Within SCAN, CV<sub>2</sub> (P-3m1) ((11-20)-plane biaxial strain: +2%) is found to have a Fermi velocity averaged over the Fermi surface of 2.347 10⁵ m/s.
I (I4/mmm) was studied in rev-vdW-DF2 (remark: doubtful), where its Fermi velocity averaged over the Fermi surface equals 12.07 10⁵ m/s.
MgAg<sub>2</sub>Sn (P4/mmm) was studied in DFT (PBEsol) (remark: doubtful), where its Fermi velocity averaged over the Fermi surface equals 10.20 10⁵ m/s.
PtCu3 (Pmm2) was studied in OFR2 (remark: doubtful), where its Fermi velocity averaged over the Fermi surface equals 6.364 10⁵ m/s.